Computed values

[r2SCAN+rVV10] H-covered diamond(111) at 1 monolayer (H : top C = 1:1), etch step (*C)3CH + HCl(g) → (*C)3CCl + H2(g) (HCl replacing H), 0.88 nm² cell: new C-Cl bond length in the product = 1.87 Å